Computed values

La₃NiAl₃Ge₂ [P6̄2m, No. 189] / DFT (PBEsol) / D(E) averaged from about 0.4 eV below to about 0.4 eV above EF: 0.518 states/eV per atom
Hf4AuZnC2 [P-6m2] / DFT (PBEsol) / atomic volume: 16 Å3/atom
V₂Rh₂In [I4/mmm, No. 139] / hybrid DFT (HSE06) (remark: doubtful: the average over energy may be far from the value at the Fermi level itself, and can even change the other way) / D(E) averaged from about 0.4 eV below to about 0.4 eV above EF: 0.456 states/eV per atom
Y₂ScTe₂ [P4/mbm, No. 127], (101)-oriented surface, 12.4 Å thick film / DFT (r2SCAN) / D(E) averaged from about 0.2 eV below to about 0.2 eV above EF: 0.932 states/eV per atom
NiAl₅ [P3̄m1, No. 164], (112̄0)-oriented surface, 5.6 Å thick film / hybrid DFT (HSE06) (remark: doubtful: it includes the strain energy of another functional's geometry) / γ_surf: 1.2 J/m^2
Sn₃As₂S₆ [P3̄, No. 147], (101̄1)-oriented surface, 8.8 Å thick film / hybrid DFT (HSE06) / calculated Eg^dir: 1.950 eV
TaW2S3Se3 [Cm], sheet, 2 layers / DFT (r2SCAN) / D(E) averaged from about 0.2 eV below to about 0.2 eV above EF: 0.318 states/eV per atom
K₃Na₃BiSb [Cm, No. 8] / DFT (PBEsol) / mixing energy relative to K₃Na₃Bi₂ and K₃Na₃Sb₂ in the P3m1 structure: 0.746 meV atom⁻¹